Hg5CdTe6 (P31m) was studied in PBEsol, where its shear modulus (Hill average) equals 13.58 GPa, its Young's modulus (Hill average) equals 36.73 GPa, its highest zone-centre vibration of the computed cell equals 147.4 cm⁻¹, its energy of mixing from CdTe and HgTe in the P63mc structure equals 2.058 meV/atom, its Poisson's ratio (Hill average) equals 0.352 and its longitudinal speed of sound in a polycrystal equals 2.809 km/s.
Within MACE-MPA-0 (machine-learned potential), ZnCdMg2Se4 (P-4m2) is found to have a shear modulus (Hill average) of 17.82 GPa, a Young's modulus (Hill average) of 47.38 GPa, an elastic constant C11 of 76.14 GPa, an elastic constant C12 of 23.04 GPa, an elastic constant C13 of 39.44 GPa and an elastic constant C33 of 60.08 GPa.
Within PBEsol, AgCd2GaSe4 (I-4) is found to have a shear modulus (Hill average) of 16.96 GPa, a Young's modulus (Hill average) of 46.20 GPa, an elastic constant C11 of 69.34 GPa, an elastic constant C12 of 49.09 GPa and an elastic constant C13 of 49.15 GPa.
Sr2Sn4SbAs3 (Cm) was studied in PBEsol, where its shear modulus (Hill average) equals 30.15 GPa, its Young's modulus (Hill average) equals 73.98 GPa, its highest zone-centre vibration of the computed cell equals 178.2 cm⁻¹, its energy of mixing from SrSn2Sb2 and SrSn2As2 in the R-3m structure equals 9.476 meV/atom, its Poisson's ratio (Hill average) equals 0.227 and its longitudinal speed of sound in a polycrystal equals 3.813 km/s.